Simulation summary

orthorhombic scandium iridium germanide (ScIrGe) [Pnma] by r²SCAN → ρ × λ (worst axis) 62.9 ×10⁻¹⁶ Ω m²